Simulation summary

Task: estimate the HSE result for the Al–F complex (Al$_{Ga}$–F$_{i}$) in GaN (charge 0, spin 1/2, about Cs symmetry, nucleus: Ga with 4 N at 1.96 to 1.97 Å, 2.56 Å from the atom with the most spin) (remark: this charge is never the stable one).
Answer: quadrupole coupling eQVzz/h of ⁶⁹Ga 4.17 MHz, field-gradient asymmetry η 0.72, net spin on the atom (in its Voronoi cell) 0.000 electrons, net s spin on the atom (in its PAW sphere) -0.003 electrons, net p spin on the atom (in its PAW sphere) -0.006 electrons and net d spin on the atom (in its PAW sphere) 0.005 electrons